| Formula | Symmetry | Case | Method | Remark | Result |
|---|---|---|---|---|---|
| Ba₂LaO₃(001) slab | Immm | 11.5 Å film | rev-vdW-DF2 | - | density of states within about 0.2 eV of the Fermi energy 0.356 states/eV per atom |
| Ru2Co2NiAl5 | Amm2 | (010) surface, 4.1 Å film | DFT-r2SCAN | - | density of states within about 0.2 eV of the Fermi energy 0.675 states/eV per atom; degree of spin polarisation around EF -3.80 %; largest local spin magnetic moment μ_spin 1.834 μ_B |
| TaNb₃Mo(010) slab | P1̄ | 10.3 Å film | DFT-r2SCAN | - | density of states within about 0.2 eV of the Fermi energy 1.003 states/eV per atom |
| Mg₆AuZn(100) slab | I4/mmm | 4.6 Å film | vdW-DF-C09 | - | density of states within about 0.2 eV of the Fermi energy 0.402 states/eV per atom |
| MgYPd₂(110) slab | P4/mmm | 4.8 Å film | TASK | - | density of states within about 0.2 eV of the Fermi energy 0.440 states/eV per atom |
| Ta4W4Mo3 | C2/m | (100) surface, 14.3 Å film | DFT-HSE06 | - | density of states within about 0.2 eV of the Fermi energy 0.614 states/eV per atom |
| NbPd₃Zn₂(110) slab | P4/mmm | 4.0 Å film | DFT-PBEsol | - | density of states within about 0.2 eV of the Fermi energy 0.773 states/eV per atom |
| ZrMo₂SiC₄ | P3m1 | - | OFR2 | - | density of states within about 0.2 eV of the Fermi energy 0.339 states/eV per atom |
| Sc₃Ga | - | (101̄0)-oriented film, about 11 Å thick, with Fe for the outermost Sc | HSE12s | - | density of states within about 0.2 eV of the Fermi energy 0.464 states/eV per atom; degree of spin polarisation around EF 5.11 %; largest local spin magnetic moment μ_spin 3.354 μ_B |
| YMn₂B₂ | I4/mmm | - | DFT-HSE06 | - | density of states within about 0.2 eV of the Fermi energy 0.341 states/eV per atom; degree of spin polarisation around EF -10.10 %; largest local spin magnetic moment μ_spin 2.710 μ_B |
| SbVS₄ | P2/m | - | r2SCAN+rVV10 | - | density of states within about 0.2 eV of the Fermi energy 0.384 states/eV per atom |
| Pt₂Au | - | (0001)-oriented film, about 14 Å thick ({111} on the underlying cubic axes), with Ni for the outermost Pt | DFT-PBEsol | - | density of states within about 0.2 eV of the Fermi energy 1.732 states/eV per atom; degree of spin polarisation around EF -61.19 %; largest local spin magnetic moment μ_spin 0.715 μ_B |
| SrAu2ZnSn | I-4m2 | (100) surface, 4.4 Å film | SG4 | - | density of states within about 0.2 eV of the Fermi energy 0.726 states/eV per atom |
| RhNiP | P4/nmm | (100) surface, 5.2 Å film | DFT-r2SCAN | - | density of states within about 0.2 eV of the Fermi energy 0.503 states/eV per atom |
| MgScGa(101̄0) slab | P6₃/mmc | 16.4 Å film | DFT-PBEsol | - | density of states within about 0.2 eV of the Fermi energy 0.679 states/eV per atom |
| Ti₂Te₂P | R3̄m | nanosheet, 3 layers | rev-vdW-DF2 | - | density of states within about 0.2 eV of the Fermi energy 0.471 states/eV per atom |
| D019 Ni₃In(0001) slab | - | 10.4 Å film | DFT-r2SCAN | - | density of states within about 0.2 eV of the Fermi energy 0.895 states/eV per atom; degree of spin polarisation around EF -59.12 %; largest local spin magnetic moment μ_spin 0.530 μ_B |
| Mn₄FeNi₅(110) slab | P4/mmm | 7.7 Å film | DFT-HSE06 | - | density of states within about 0.2 eV of the Fermi energy 0.158 states/eV per atom; degree of spin polarisation around EF 33.31 %; largest local spin magnetic moment μ_spin 4.292 μ_B |
| ZrPtGe | P6₃mc | - | DFT-PBEsol | - | density of states within about 0.2 eV of the Fermi energy 0.263 states/eV per atom; Hill shear modulus 67.75 GPa; E_VRH 177.5 GPa; single-crystal elastic constant C11 272.9 GPa; single-crystal elastic constant C12 151.8 GPa; single-crystal elastic constant C13 97.53 GPa |
| Ni₈Cu | I4/mmm | - | SOGGA | - | density of states within about 0.2 eV of the Fermi energy 1.753 states/eV per atom; degree of spin polarisation around EF -79.30 %; largest local spin magnetic moment μ_spin 0.580 μ_B |
| BaMn2Ge2 | I4/mmm | (100) surface, 6.0 Å film | DFT-r2SCAN | - | density of states within about 0.2 eV of the Fermi energy 0.526 states/eV per atom; degree of spin polarisation around EF -26.12 %; largest local spin magnetic moment μ_spin 3.082 μ_B |
| Sc₄Ru₃Ga | R3̄m | - | DFT-r2SCAN | - | density of states within about 0.2 eV of the Fermi energy 0.478 states/eV per atom |
| LaPd2Ga | R-3m | (10-10) surface, 7.6 Å film | DFT-HSE06 | - | density of states within about 0.2 eV of the Fermi energy 0.509 states/eV per atom |
| Mo₂Cr(0001) slab | P3̄m1 | 13.2 Å film | DFT-PBEsol | - | density of states within about 0.2 eV of the Fermi energy 0.881 states/eV per atom |
| WIr₃Co₂(110) slab | C2/m | 5.1 Å film | DFT-HSE06 | - | density of states within about 0.2 eV of the Fermi energy 0.459 states/eV per atom; degree of spin polarisation around EF -0.80 %; largest local spin magnetic moment μ_spin 2.474 μ_B |
| TiTaZnC(112̄0) slab | R3m | 7.7 Å film | HISS+SOC | - | density of states within about 0.2 eV of the Fermi energy 0.394 states/eV per atom |
| FePt₄Zn(110) slab | P4/mmm | 3.9 Å film | DFT-HSE06 | - | density of states within about 0.2 eV of the Fermi energy 0.387 states/eV per atom; degree of spin polarisation around EF -5.62 %; largest local spin magnetic moment μ_spin 3.573 μ_B |
| Sc2SiSe | R-3m | - | DFT-PBEsol | - | density of states within about 0.2 eV of the Fermi energy 0.281 states/eV per atom; mean Fermi velocity ⟨vF⟩ 4.802 10⁵ m/s |
| Sc2O | - | (101) film, about 12 Å thick, with La for the outermost Sc | DFT-r2SCAN | - | density of states within about 0.2 eV of the Fermi energy 0.776 states/eV per atom |
| Mg₂Sc₂Co(110) slab | I4/mmm | 8.8 Å film | DFT-PBEsol | doubtful | density of states within about 0.2 eV of the Fermi energy 0.679 states/eV per atom |
| TiV₂Mo | Fm3̄m | - | r2SCAN+SOC | - | density of states within about 0.2 eV of the Fermi energy 1.726 states/eV per atom; mean Fermi velocity ⟨vF⟩ 3.631 10⁵ m/s |
| V3Mo3Sb2 | R32 | (10-10) surface, 6.1 Å film | DFT-HSE06 | - | density of states within about 0.2 eV of the Fermi energy 0.487 states/eV per atom |